Calculated properties

At the PET-OMAD-S (machine-learned potential) level, Mg2BeHgZn2Te4S2 [P1] shows a bulk modulus B of 49 GPa. At the EAM (force field) level, W5TaAl2 [P-4m2] shows a bulk modulus B of 262 GPa. At the PBEsol level, W2V2Ge3Si5 [P4mm] shows a bulk modulus B of 192 GPa. According to PET-OMAD-S (machine-learned potential), Ag2LiAsTeSe3 [P1] has a bulk modulus B of 26 GPa.